Simulation summary

| Crystal | Symmetry | Functional | Result | lab value |
|---|---|---|---|---|
| Ga1 N1 Ti1 V1 | P-3m1 | r2SCAN | ρ 6.21 g cm⁻³; decomposition energy (negative if stable) 37 meV per atom; cohesive energy 5.34 eV per atom; total DOS at the Fermi energy 0.45 per eV per atom | - |
| 3R-MoTe2 | - | r2SCAN+rVV10 | ρ 7.53 g cm⁻³; decomposition energy (negative if stable) -75 meV per atom; cohesive energy 3.97 eV per atom | MoTe2 (P63/mmc): cohesive energy = 4.05 eV per atom (heats of formation); MoTe2 (hexagonal, P63/mmc): density = 7.7 g/cm³ (298 K) |
| ordered HgTe0.2Se0.8 | I-4 | r2SCAN+rVV10 | ρ 7.99 g cm⁻³; decomposition energy (negative if stable) 23 meV per atom; cohesive energy 1.91 eV per atom; total DOS at the Fermi energy 0.01 per eV per atom | - |
| beta-CaAlF5 | - | r2SCAN | ρ 2.99 g cm⁻³; decomposition energy (negative if stable) 7 meV per atom; cohesive energy 5.46 eV per atom | - |
| In2 Te8 Zn5 | I-4m2 | r2SCAN+rVV10 | ρ 5.70 g cm⁻³; decomposition energy (negative if stable) 10 meV per atom; cohesive energy 2.74 eV per atom | - |
| Co1 Fe4 Ge1 | P4/mmm | r2SCAN | ρ 8.20 g cm⁻³; decomposition energy (negative if stable) 107 meV per atom; cohesive energy 4.56 eV per atom; total DOS at the Fermi energy 0.46 per eV per atom | - |
| Ba2Sb | I4/mmm | r2SCAN+rVV10 | ρ 5.15 g cm⁻³; cohesive energy 3.52 eV per atom; total DOS at the Fermi energy 0.448 per eV per atom | density = 5.23 g/cm³ (La2Sb type, X-ray diffraction) |
| HfZr2N4 | Cmcm | r2SCAN | ρ 8.14 g cm⁻³; decomposition energy (negative if stable) 59 meV per atom; cohesive energy 7.04 eV per atom | - |
| Ce3IrI3 | I4132 | r2SCAN | ρ 6.61 g cm⁻³; decomposition energy (negative if stable) -23 meV per atom; cohesive energy 4.63 eV per atom | - |
| Bi1 Sc1 Te3 | R3m | rev-vdW-DF2 | ρ 6.60 g cm⁻³; decomposition energy (negative if stable) 24 meV per atom | - |
| CsAgZrTe3 | P21/m | r2SCAN+rVV10 | ρ 5.82 g cm⁻³; decomposition energy (negative if stable) -9 meV per atom; cohesive energy 3.88 eV per atom | - |
| B1 Cu2 In1 Se4 | I-4 | r2SCAN | ρ 5.74 g cm⁻³; decomposition energy (negative if stable) 51 meV per atom; cohesive energy 3.66 eV per atom | - |
| Ir2 Nb1 Ti3 | Cmmm | r2SCAN | ρ 11.19 g cm⁻³; decomposition energy (negative if stable) 0 meV per atom; cohesive energy 6.53 eV per atom; total DOS at the Fermi energy 0.46 per eV per atom | - |
| ordered Sn0.25Ge0.5Si0.25 | I-42d | r2SCAN | ρ 4.92 g cm⁻³; decomposition energy (negative if stable) 38 meV per atom; cohesive energy 3.88 eV per atom | - |
| Ba1 Bi1 Pd1 | P-6m2 | r2SCAN | ρ 7.89 g cm⁻³; decomposition energy (negative if stable) -21 meV per atom; cohesive energy 3.66 eV per atom; total DOS at the Fermi energy 0.68 per eV per atom | - |
| Ge1 N1 Sr1 | P4/nmm | r2SCAN | ρ 5.19 g cm⁻³; decomposition energy (negative if stable) 55 meV per atom; cohesive energy 4.16 eV per atom; total DOS at the Fermi energy 0.20 per eV per atom | - |
| Ni3 Pt1 Si4 | P21/m | r2SCAN | ρ 7.89 g cm⁻³; decomposition energy (negative if stable) 6 meV per atom; cohesive energy 5.32 eV per atom; total DOS at the Fermi energy 0.27 per eV per atom | - |
| Ge1 In2 Se1 | I-42d | r2SCAN | ρ 5.34 g cm⁻³; decomposition energy (negative if stable) 0 meV per atom; cohesive energy 3.14 eV per atom | - |
| Bi2O2(SO3) | Aem2 | r2SCAN | ρ 6.96 g cm⁻³; decomposition energy (negative if stable) 72 meV per atom; cohesive energy 4.05 eV per atom | - |
| Bi2 Fe1 Na1 O6 | P21 | r2SCAN+U | ρ 7.75 g cm⁻³ | - |
| Zn4Se3S | P-43m | r2SCAN+rVV10 | ρ 5.09 g cm⁻³; decomposition energy (negative if stable) 7 meV per atom; cohesive energy 3.10 eV per atom | - |
| orthorhombic MnNiGe | Pnma | r2SCAN | ρ 7.83 g cm⁻³; decomposition energy (negative if stable) 14 meV per atom; cohesive energy 4.24 eV per atom; total DOS at the Fermi energy 0.45 per eV per atom | - |
| CsCl-type YMg | - | r2SCAN | ρ 3.39 g cm⁻³; decomposition energy (negative if stable) -25 meV per atom; cohesive energy 3.03 eV per atom; total DOS at the Fermi energy 1.20 per eV per atom | - |
| NiBe4Al | F-43m | r2SCAN | ρ 3.74 g cm⁻³; decomposition energy (negative if stable) -31 meV per atom; cohesive energy 4.21 eV per atom; total DOS at the Fermi energy 0.21 per eV per atom | - |
| Al1 Au1 Y2 | Fm-3m | r2SCAN | ρ 7.03 g cm⁻³; decomposition energy (negative if stable) 97 meV per atom; cohesive energy 4.44 eV per atom; total DOS at the Fermi energy 0.53 per eV per atom | - |
| Ge2 Nd1 Ni1 | Cmcm | r2SCAN | ρ 7.80 g cm⁻³; decomposition energy (negative if stable) -34 meV per atom; total DOS at the Fermi energy 0.42 per eV per atom | - |
| O1 Pt1 Y3 | Cmcm | r2SCAN | ρ 7.66 g cm⁻³; decomposition energy (negative if stable) 63 meV per atom; cohesive energy 6.00 eV per atom; total DOS at the Fermi energy 0.67 per eV per atom | - |
| cubic BaZrO3 | Pm-3m | r2SCAN+rVV10 | ρ 6.23 g cm⁻³; decomposition energy (negative if stable) -54 meV per atom; cohesive energy 7.02 eV per atom | density = 6.26 g/cm³ (pycnometry) |
| K2 O4 W1 | C2/m | r2SCAN+U | ρ 4.23 g cm⁻³; decomposition energy (negative if stable) -97 meV per atom | density = 4.208 g/cm³ (monoclinic) |
| Be13 Sc1 | Fm-3c | r2SCAN | ρ 2.13 g cm⁻³; decomposition energy (negative if stable) -26 meV per atom; cohesive energy 3.99 eV per atom; total DOS at the Fermi energy 0.20 per eV per atom | density = 2.088 g/cm³ (X-ray density) |
| ordered Ge0.25Si0.75 | P-4m2 | r2SCAN | ρ 3.14 g cm⁻³; decomposition energy (negative if stable) 8 meV per atom; cohesive energy 4.46 eV per atom | - |
| Ba3 P4 | Fdd2 | r2SCAN | ρ 4.18 g cm⁻³; decomposition energy (negative if stable) -34 meV per atom; cohesive energy 3.98 eV per atom | - |